First-principles data

HSE06 on r²SCAN geometries run on amorphous InGaZnO4 cooled from the melt at 3 K/ps, hydroxyl's H at interstitial H (charge +1) (remark: such values missed their lab check, which had only other elements; a learned potential made the glass; some sites include a lasting rearrangement of the glass) finished: site-averaged ²H NMR quadrupolar coupling magnitude C_Q (4 sites whose oxygen is bonded to 1 indium and 1 gallium neighbours) = 0.219 MHz
DFT-r2SCAN run on non-crystalline In–Ga–Zn oxide with [In]:[Ga]:[Zn] = 10:1:1, H on metal at an O vacancy holding one H (charge -1; with two electrons trapped on metals) (remark: such values missed their lab check, which had only other elements; a learned potential made the glass; most sites may ionize in a larger cell; some sites aren't minima in HSE06; some sites include a lasting rearrangement of the glass; most sites are probably less stable than at charge +1) finished: avg. absolute ²H QCC (C_Q, 23 sites) = 0.054 MHz, smallest ²H NMR quadrupolar coupling magnitude C_Q in a set of 23 sites = 0.033 MHz, maximum magnitude of the ²H quadrupolar coupling constant C_Q over 23 sites = 0.084 MHz, 1σ scatter of absolute ²H C_Q values over 23 sites = 0.013 MHz, average absolute quadrupolar coupling constant C_Q of H-2, 5 sites bonded to 1 In = 0.056 MHz, average absolute quadrupolar coupling constant C_Q of H-2, 12 sites bonded to 2 In = 0.050 MHz